{"compound": "RaBi2F8", "space_group": "C2/m, no. 12", "method": "r²SCAN", "hole effective mass at 13° from the c axis [mₑ]": 1.0, "m* of holes at 13° from the normal to (100) [mₑ]": 2.2, "hole effective mass along the b axis [mₑ]": 2.9}
{"compound": "C8H10Cl2MnN4O2", "space_group": "C2/c, no. 15", "method": "r2SCAN+rVV10", "ΔHf [eV per atom]": -0.40}